{"compound": "low-density amorphous structure of InGaZnO4 at 5.24 grams per cubic centimetre", "system": "O atom (bonded to 2 In and 1 Zn; 3.58 Å from the defect) at an O vacancy holding one H (charge +1; as H on metal; the missing O was bonded to 2 In and 2 Zn; nearest metals In at 2.0 Å, Zn at 2.2 Å, In at 2.2 Å, Zn at 2.3 Å and Ga at 3.4 Å)", "method": "r2SCAN", "remark": "not checked against measurements; a learned potential made the glass; without the cell's charged background, about 0.2 eV higher per unit of positive charge; with the core hole its sign may differ", "initial-state oxygen 1s core-electron binding energy minus its mean value in the film without defects [eV]": -0.77, "defect-induced initial-state shift in the O 1s binding energy of the same atom [eV]": -0.03}